cubic BaNdCr2O6 (Fm-3m, no. 225) | PBE | mass per unit volume 6.78 g/cm³ | energy above the convex hull of competing phases 94 meV/atom | density of states at the Fermi level 0.46 per eV per atom
CeFe5Rh10 (I4/mmm) | r2SCAN | mass per unit volume 10.65 g/cm³ | cohesive energy E_c 5.32 eV per atom | density of states at the Fermi level 0.743 per eV per atom
tetragonal NdRe2Si2B (P4/mmm, no. 123) | r2SCAN | mass per unit volume 10.21 g/cm³ | energy above the convex hull of competing phases 34 meV/atom | density of states at the Fermi level 0.47 per eV per atom
tetragonal CaVO3 (P4mm, no. 99) | r2SCAN+U | mass per unit volume 4.05 g/cm³; vs expt.: CaVO3 (perovskite type, Pnma): density 4.291 g/cm³ (X-ray cell volume)